First-principles data

We ran PBEsol on r2SCAN+rVV10 geometries on the Sc-for-Al and O-for-N co-substitution pair at the (112̄0) 180° domain wall of wurtzite-structure AlN (the armchair inversion boundary, charge +1, defect at (0.333, 0.667, 0) and (0.333, 0.667, -0.5) of the non-polar parent's cell, one defect per 107 Å² of wall, wall moving held flat) (remark: not checked against measurements) and found that its barrier for the same area of wall without the defect is 1.873 eV.

When substitutional Al_Hf defect at the (110) 180° domain wall of Pca2_1 HfO₂ (with the tetragonal pattern reversed and the polar layers in register, charge -1, defect at (0, 0, 0) of the non-polar parent's cell, one defect per 73 Å² of wall, wall moving with oxygen crossing the cation plane) is calculated with r2SCAN on r2SCAN+rVV10 geometries (remark: not checked against measurements; depends on the cell's width), the barrier for the same area of wall without the defect is 0.283 eV.

We ran r2SCAN on r2SCAN+rVV10 geometries on a proton bound to O at the 180° domain wall on (10-10) in wurtzite ZnO (the zigzag inversion boundary IDB*, charge +1, one defect per 101 Å² of wall, wall moving held flat) (remark: not checked against measurements) and found that its barrier for the same area of wall without the defect is 1.477 eV.

We ran LDA on r2SCAN+rVV10 geometries on an O vacancy at the 180° domain wall on (010) in polar orthorhombic (Pca2₁) HfO₂ (with the tetragonal pattern reversed and the polar layers in register, which is locally Pbca, charge +1, defect at (0.25, 0.75, 0.25) of the non-polar parent's cell, 3-fold O site, one defect per 53 Å² of wall, wall moving with oxygen crossing the cation plane) (remark: not checked against measurements) and found that its barrier for the same area of wall without the defect is 0.840 eV.

We ran LDA on r2SCAN+rVV10 geometries on an interstitial O at the 180° domain wall on (010) in polar orthorhombic (Pca21) Hf0.5Zr0.5O2 (with the tetragonal pattern kept and the polar layers in register, cations ordered in planes that alternate along c, charge -2, defect at (0, 0, 0.5) of the non-polar parent's cell, one defect per 53 Å² of wall, wall moving with oxygen staying in its cation tetrahedron) (remark: not checked against measurements) and found that its barrier for the same area of wall without the defect is 0.080 eV.

When (Gd_Hf, V_O) defect pair at the 180° domain wall parallel to (010) in the polar orthorhombic Pca2₁ phase of Hf₀.₅Zr₀.₅O₂ (with the tetragonal pattern reversed and the polar layers in register, which is locally Pbca, cations ordered in planes that alternate along c, charge +1, defect at (0, 0, 0) and (0.25, -0.25, -0.25) of the non-polar parent's cell, 3-fold O site, one defect per 53 Å² of wall, wall moving with oxygen crossing the cation plane) is calculated with r2SCAN+rVV10 (remark: not checked against measurements), the barrier for the same area of wall without the defect is 0.743 eV.

When Nb_Ga at the 180° (101̄0) domain wall in wurtzite GaN (the zigzag inversion boundary IDB*, charge +2, one defect per 99 Å² of wall, wall moving held flat) is calculated with LDA on r2SCAN+rVV10 geometries (remark: not checked against measurements), the barrier for the same area of wall without the defect is 3.459 eV.

We ran r2SCAN on r2SCAN+rVV10 geometries on an O vacancy at the 180° domain wall on (010) in polar orthorhombic (Pca2₁) ZrO₂ (with the tetragonal pattern reversed and the polar layers in register, which is locally Pbca, charge +2, defect at (0.25, 0.75, 0.25) of the non-polar parent's cell, 3-fold O site, one defect per 54 Å² of wall, wall moving with oxygen crossing the cation plane) (remark: not checked against measurements) and found that its barrier for the same area of wall without the defect is 0.688 eV.

When Y in place of Hf paired with a vacancy of O at the 180° domain wall on (010) in polar orthorhombic (Pca21) HfO2 (with the tetragonal pattern kept and the polar layers in register, charge +1, defect at (0, 0, 0) and (-0.25, -0.25, -0.25) of the non-polar parent's cell, 3-fold O site, one defect per 53 Å² of wall, wall moving with oxygen staying in its cation tetrahedron) is calculated with HSE06 on r2SCAN+rVV10 geometries (remark: not checked against measurements), the barrier for the same area of wall without the defect is 0.254 eV.

We ran LDA on r2SCAN+rVV10 geometries on (La_Zr, V_O) defect pair at the 180° domain wall parallel to (010) in the polar orthorhombic Pca2₁ phase of ZrO₂ (with the tetragonal pattern kept and the polar layers in register, charge +1, defect at (0, 0, 0) and (-0.25, -0.25, 0.25) of the non-polar parent's cell, 3-fold O site, one defect per 54 Å² of wall, wall moving with oxygen staying in its cation tetrahedron) (remark: not checked against measurements) and found that its barrier for the same area of wall without the defect is 0.174 eV.

We ran HSE06 on r2SCAN+rVV10 geometries on La in place of Hf paired with a vacancy of O at the 180° domain wall on (110) in polar orthorhombic (Pca21) HfO2 (with the tetragonal pattern reversed and the polar layers in register, charge +1, defect at (0, 0, 0) and (0.25, -0.25, 0.25) of the non-polar parent's cell, 3-fold O site, one defect per 73 Å² of wall, wall moving with oxygen crossing the cation plane) (remark: not checked against measurements; depends on the cell's width) and found that its barrier for the same area of wall without the defect is 0.308 eV.

We ran LDA on r2SCAN+rVV10 geometries on H⁺ bound to O at the 180° (010) domain wall in orthorhombic Pca2_1 HfO₂ (with the tetragonal pattern reversed and the polar layers in register, which is locally Pbca, charge +1, defect at (0.25, 0.25, 0.25) of the non-polar parent's cell, 4-fold O site, one defect per 53 Å² of wall, wall moving with oxygen crossing the cation plane) (remark: not checked against measurements) and found that its barrier for the same area of wall without the defect is 0.840 eV.

When a proton bound to O at the 180° domain wall on (100) in polar orthorhombic (Pca21) Hf0.5Zr0.5O2 (with the tetragonal pattern reversed and the polar layers in register, cations ordered in planes that alternate along c, charge +1, defect at (0.25, 0.75, 0.25) of the non-polar parent's cell, 3-fold O site, one defect per 51 Å² of wall, wall moving with oxygen crossing the cation plane) is calculated with r2SCAN on r2SCAN+rVV10 geometries (remark: not checked against measurements), the barrier for the same area of wall without the defect is 0.105 eV.

When substitutional La_Hf defect at the (010) 180° domain wall of Pca2_1 Hf₀.₅Zr₀.₅O₂ (with the tetragonal pattern reversed and the polar layers in register, which is locally Pbca, cations ordered in planes that alternate along c, charge -1, defect at (0, 0, 0) of the non-polar parent's cell, one defect per 53 Å² of wall, wall moving with oxygen crossing the cation plane) is calculated with PBEsol on r2SCAN+rVV10 geometries (remark: not checked against measurements), the barrier for the same area of wall without the defect is 0.729 eV.

When C_N at the 180° (101̄0) domain wall in wurtzite AlN (the zigzag inversion boundary IDB*, charge -1, one defect per 93 Å² of wall, wall moving held flat) is calculated with LDA on r2SCAN+rVV10 geometries (remark: not checked against measurements), the barrier for the same area of wall without the defect is 2.976 eV.

When substitutional Y_Hf defect at the (010) 180° domain wall of Pca2_1 Hf₀.₅Zr₀.₅O₂ (with the tetragonal pattern reversed and the polar layers in register, which is locally Pbca, cations ordered in planes that alternate along c, at +1% biaxial strain across the polar axis, charge -1, defect at (0, 0, 0) of the non-polar parent's cell, one defect per 53 Å² of wall, wall moving with oxygen crossing the cation plane) is calculated with PBEsol on r2SCAN+rVV10 geometries (remark: not checked against measurements), the barrier for the same area of wall without the defect is 0.762 eV.